Compound & Symmetry & Case & Functional & Remark & Result \\
\hline
BaUSi2O8 & Cmcm & neutral H interstitial, 24-atom cell, from the pure elements & DFT-PBEsol & - & defect formation energy 2.33 eV \\
MoAl5 & P6322 & Cd_Mo center, on 1 of 6 sublattice sites & BEEF-vdW & - & electronic DOS in a window of about ±0.4 eV centered on the Fermi energy 0.297 states/eV per atom \\
GeBiTe3 & P21/m & - & MS-B86bl & - & electronic DOS in a window of about ±0.2 eV centered on the Fermi energy 0.510 states/eV per atom \\
Ir4SbAs3Te4 & P1 & - & DFT-HSE06 & doubtful: two programs disagree under PBEsol & formation energy -0.63 eV/atom \\
NiZnGeO4 & Cmcm & - & DFT (LDA) & not the ground state & maximum site-projected spin moment 1.567 μ_B \\
Pd3InAs & P1 & neutral V_Pd center (site 6 of 6), 30-atom host supercell, chemical potentials taken from the elemental phases & DFT-HSE06 & doubtful: it includes the strain energy of another functional's geometry & defect formation energy 1.63 eV \\
NbVMn2 & - & (110)-oriented film, thickness ≈ 10 Å, Fe substituted for the outermost Mn & DFT-PBEsol & - & work function φ 4.54 eV \\
Heusler HfNi2Al & - & Zr_Hf center, on 1 of 8 sublattice sites & DFT-HSE06 & - & electronic DOS in a window of about ±0.4 eV centered on the Fermi energy 0.502 states/eV per atom \\
EuZn2Sn2 (100) & P4/nmm & film 4.5 angstroms in thickness & DFT-HSE06 & - & maximum site-projected spin moment 6.992 μ_B \\
YCuS2 (11-20) & P3m1 & film 5.8 angstroms in thickness & DFT-PBEsol & - & conduction band minimum below the vacuum level 3.35 eV \\
La2Ir4AlSn3 & P-4m2 & neutral V_La center, supercell of 30 atoms & DFT-HSE06 & - & electronic DOS in a window of about ±0.4 eV centered on the Fermi energy 0.483 states/eV per atom \\
Ti3Nb13 & Amm2 & - & HISS & doubtful: the cell's symmetry or starting geometry may have kept it from a lower structure & electronic DOS in a window of about ±0.4 eV centered on the Fermi energy 1.110 states/eV per atom \\
TiCu2Ga (110) & Fm-3m & film 6.3 angstroms in thickness & HSE03 & - & calculated band gap Eg 0.00 eV \\
InGa4As4Sb & Imm2 & Te_Sb center, on 1 of 5 sublattice sites & DFT-PBEsol & doubtful & substitutional energy -0.13 eV \\
AgGaSe2O8 & C2/m & neutral Ag_Ga center, supercell of 48 atoms & RS-DDH & doubtful: the k-mesh, or the interpolation on it, may be too coarse & calculated energy gap between occupied and unoccupied states 1.055 eV \\
TaTi2C3 & P-3m1 & N substituting for C (next to 3 Ta and 3 Ti), 1 in 12 & DFT-HSE06 & - & substitutional energy -1.23 eV \\